First-principles data

rev-vdW-DF2 gives Rh(C2H4)2(acac) adsorbed on Rh(111) precovered with 23.5 B per nm² (1.57 nm² cell, acac: acetylacetonate) (remark: this method missed its lab check on clean surfaces; an adsorbed state may be short-lived; it may split as it lands; the layer has a lower arrangement that the search missed; the search may have missed a lower arrangement of the layer; it binds differently on the clean surface) an E$_{ads}$ − E$_{ads}$(clean surface), positive if weaker of 0.42 eV.
optB88-vdW//rev-vdW-DF2 predicts that atomic O adsorbed on Ru(0001) precovered with 7.5 O per nm² (1.59 nm² cell) (remark: the same calculation in rev-vdW-DF2 missed its lab check on clean surfaces; the clean surface's cell may differ in width) has an E$_{ads}$ − E$_{ads}$(clean surface), positive if weaker of 0.74 eV.
RPBE//rev-vdW-DF2 gives Al(CH3)2Cl adsorbed on Al-terminated θ-CuAl2(001) precovered with 10.9 N per nm² (1.46 nm² cell) (remark: the same calculation in rev-vdW-DF2 missed its lab check on clean surfaces; the surface itself rearranges; may include a further rebuilding of the surface; it binds differently on the clean surface) an E$_{ads}$ − E$_{ads}$(clean surface), positive if weaker of -0.73 eV.
optB88-vdW//rev-vdW-DF2 gives atomic Co adsorbed on Co/Si-terminated CoSi(100) precovered with 12.8 Si per nm² (1.56 nm² cell) (remark: the same calculation in rev-vdW-DF2 missed its lab check on clean surfaces; the surface itself rearranges; the layer rearranges into a higher form than its reference, and a lower one may exist; the clean surface's cell may differ in width) an E$_{ads}$ − E$_{ads}$(clean surface), positive if weaker of -1.24 eV.